Computed values

tetragonal PdNiPt2Ge2 [P-4m2, #115]; MACE-MPA-0 (machine-learned potential) (remark: without LO-TO splitting); highest optical phonon frequency at Γ: 250 cm^-1